* monoclinic HfO2 (space group P21/c), C on O's site next to Ta on Hf's site, charge 0, spin 1/2, on the O site with 4 Hf at a mean 2.20 Å, about C1 symmetry, nucleus: Hf with 6 O at 2.03 to 2.29 Å and 1 C at 2.25 Å, 2.25 Å from the atom with the most spin: HSE06 (remark: hardly checked against measurements for such a metal; this charge is never the stable one; the isotropic part lacks core polarization) ¹⁷⁷Hf Fermi contact hyperfine interaction 33.2 MHz, ¹⁷⁷Hf dipolar HFC A_dip (A∥ = A_iso + 2A_dip) 4.89 MHz